Computed values

According to r2SCAN+rVV10, the band of the bend of OH bonded to Si (mixed with the Si-O stretch of OH bonded to Si; motion of the slab's own bonds; 2 modes per cell) at the reacting site before the step O-H* + SiMe3Cl → O-SiMe2Cl* + CH4 on (101) surface of α-cristobalite SiO$_{2}$ with 4.9 Q³ silanols/nm² (cell area 1.6 nm²) (remark: such values missed their lab check in r2SCAN+rVV10) has a harmonic vibrational frequency (intensity-weighted average) of 983 1/cm.